{"formula": "Zr3Mg", "sg": "Pm-3m", "xc": "CHGNet 0.3.0 (machine-learned potential)", "polycrystalline longitudinal sound velocity [km s⁻¹]": 3.974, "polycrystalline transverse sound velocity [km s⁻¹]": 1.183, "Debye characteristic temperature from elastic data [K]": 142.1}
{"formula": "CaC2-type BaO2", "case": "+5.4% shear strain between [001] and [100]", "xc": "PBE0@PBE", "calculated minimum direct band gap [eV]": 4.737}